Calculations on CuI, doped with 10^15.1 cm⁻³ Li, grown at 200 °C with anion share 1 with HSE (33% exact exchange) with PBEsol spin-orbit shift yield an acceptor level measured from the valence-band edge of 0.150 eV.
With HSE (33% exact exchange), we obtain for SnSe:Na ([Na] = 10^19.95 cm⁻³, growth temperature 700 °C, anion share 1) an acceptor level measured from the valence-band edge of 0.00300 eV.
With HSE (33% exact exchange) with charged-cell correction, we obtain for ZnO, doped with 10^18.1 cm⁻³ Li, grown at 1150 °C with anion share 0.95 and 10^0 bar of hydrogen, annealed at 900 °C (remark: hydrogen from H2 or its compound with the anion, whichever gives it the lower chemical potential) an acceptor level measured from the valence-band edge of 0.499 eV.
With our DFT code (r2SCAN), we obtain for GaAs:Be ([Be] = 10^20.58 cm⁻³, growth temperature 900 °C, anion share 0.6) an acceptor level measured from the valence-band edge of 0.0202 eV and a decimal logarithm of the solubility in atoms per cubic centimetre of 20.77.
With HSE06 defect energies with charge correction, we obtain for 4H-SiC, doped with 10^18.9 cm⁻³ Al, grown at 1525 °C with anion share 1 an acceptor level measured from the valence-band edge of 0.213 eV.
With HSE (33% exact exchange) with charged-cell correction, we obtain for SnO:Na ([Na] = 10^17 cm⁻³, growth temperature 450 °C, anion share 0) an acceptor level measured from the valence-band edge of 0.0606 eV.
Calculations on SnS:Na ([Na] = 10^18.6 cm⁻³, growth temperature 400 °C, anion share 1) with HSE (33% exact exchange) yield an acceptor level measured from the valence-band edge of 0.00140 eV.
Calculations on magnesium-doped GaN with a dopant concentration of 10^17 cm⁻³, grown at 1150 °C with anion share 0.8 and a hydrogen partial pressure of 10^0 bar with VASP (PBEsol) (remark: hydrogen from H2 or its compound with the anion, whichever gives it the lower chemical potential) yield an acceptor level measured from the valence-band edge of 0.218 eV.
Calculations on ZnSe:N ([N] = 10^16.89 cm⁻³, growth temperature 1000 °C, anion share 0.31) with HSE (33% exact exchange) yield an acceptor level measured from the valence-band edge of 0.0820 eV.
With HSE06 with PBEsol spin-orbit shift, we obtain for CuAlO2 with 10^19.85 magnesium dopant atoms per cubic centimetre, synthesized at 1080 °C with the anion share set to 0.85 and the copper share to 1 an acceptor level measured from the valence-band edge of 0.541 eV.
Calculations on CuGaO2 with 10^20.6 magnesium dopant atoms per cubic centimetre, synthesized at 520 °C with the anion share set to 0.7 and the copper share to 1 with HSE06 with PBEsol spin-orbit and vibrational shifts yield an acceptor level measured from the valence-band edge of 0.452 eV.
Calculations on Cu2O:Na ([Na] = 10^17.1 cm⁻³, growth temperature 1100 °C, anion share 0.62) with VASP (PBEsol with hybrid band edges) yield an acceptor level measured from the valence-band edge of 0.145 eV and a log₁₀(compensating charge density/cm⁻³) of 19.7.